Computed values

According to rev-vdW-DF2, an ordered monolayer of the amine C8H19N (R-NH2 → RNH2*, R = octyl) on uncoated ZrN(100) substrate (molecular coverage 3.82 nm⁻², 2 per periodic cell) (remark: this kind of calculation missed its lab check; such tilts were far too large) has an average chain tilt angle with respect to the surface normal of 50 deg. According to rev-vdW-DF2, an ordered monolayer of the alkene C13H27N (Si-H* + R-CH=CH2 → Si-CH2CH2R*, R = 11-aminoundecyl) on H-terminated Si(111) (one H per surface Si atom) (molecular coverage 3.91 nm⁻², 2 per periodic cell) (remark: this kind of calculation missed its lab check; such tilts were far too large) has an average chain tilt angle with respect to the surface normal of 50 deg. According to rev-vdW-DF2, an ordered monolayer of the amine C18H39N (R-NH2 → RNH2*, R = octadecyl) on bare tetragonal SrTiO3(001), TiO2-ended (molecular coverage 4.95 nm⁻², 3 per periodic cell) (remark: this kind of calculation missed its lab check; such tilts were far too large) has an average chain tilt angle with respect to the surface normal of 31.7 deg. According to rev-vdW-DF2, an ordered monolayer of the carboxylic acid C12H25NO2 (R-COOH → RCOO* + H*, R = 11-aminoundecyl, H* on a surface anion) on bare GaN(10-10) (4.06 molecules per nm², 2 per cell) (remark: this kind of calculation missed its lab check; such tilts were far too large) has an average chain tilt angle with respect to the surface normal of 45.5 deg. At the rev-vdW-DF2 level, an ordered monolayer of the carboxylic acid C5H10O2 (R-COOH → RCOO* + H*, R = butyl, H* on a surface anion) on uncoated AlN(101̄0) substrate (molecular coverage 2.59 nm⁻², 2 per periodic cell) (remark: this kind of calculation missed its lab check; such tilts were far too large) shows an average chain tilt angle with respect to the surface normal of 82.5 deg. According to rev-vdW-DF2, an ordered monolayer of the carboxylic acid C13H10O2 (R-COOH → RCOO* + ½ H2, R = biphenyl-4-yl) on clean silver (111) surface (molecular coverage 4.63 nm⁻², 2 per periodic cell) (remark: this kind of calculation missed its lab check; such tilts were far too large) has an average chain tilt angle with respect to the surface normal of 6 deg. According to rev-vdW-DF2, an ordered monolayer of the thiol C11H25NS (R-SH → RS* + ½ H2, R = 11-aminoundecyl) on bare Ni(111) (5.5 molecules per nm², 2 per cell) (remark: this kind of calculation missed its lab check; such tilts were far too large) has an average chain tilt angle with respect to the surface normal of 21.5 deg. At the rev-vdW-DF2 level, an ordered monolayer of the sulfonic acid C6H6O3S (R-SO3H → RSO3* + ½ H2, R = phenyl) on uncoated TiN(100) substrate (molecular coverage 3.2 nm⁻², 2 per periodic cell) (remark: this kind of calculation missed its lab check; such tilts were far too large) shows an average chain tilt angle with respect to the surface normal of 45 deg.